Calculated properties

Crystal; Symmetry; System; Theory; Remark; Result
Sr2AgO4; I4/mmm; -; DFT (LDA); -; "elastic constant C33 274.0 GPa; elastic constant C44 52.96 GPa; Poisson's ratio (Hill average) 0.281; longitudinal speed of sound in a polycrystal 5.995 km/s; transverse speed of sound in a polycrystal 3.311 km/s; elastic Debye temperature 456.1 K"
Au₂Hg₂Sc₂TeS₅; P1, triclinic; -; DFT-r2SCAN; -; calculated smallest direct gap 1.946 eV
KPtO₆I; P312, trigonal; (112̄0) in-plane biaxial strain of +1.5%; DFT-HSE06; -; calculated band gap 3.83 eV
CSe; P213; -; rev-vdW-DF2; -; volume 23.2 Å³ per atom
Ga₂Al₂N₃Sb; Cm, monoclinic; -; DFT-r2SCAN; without LO-TO splitting; highest zone-center phonon 903 cm⁻¹
LaYO2BrI; Imm2; -; SevenNet-l3i5+D3(BJ) (machine-learned potential); -; volume 23.1 Å³ per atom
GaTe; Cm; -; DFT (LDA); -; highest zone-centre vibration of the computed cell 289.1 cm⁻¹
NbNi₂In; P4/mmm, tetragonal; -; DFT-PBEsol; -; "density of states within about 0.2 eV of the Fermi level 0.779 states/eV per atom; mean Fermi velocity 2.949 10⁵ m/s; shear modulus (Hill average) 41.12 GPa; Young's modulus (Hill average) 113.1 GPa; elastic constant C11 181.3 GPa; elastic constant C12 156.3 GPa"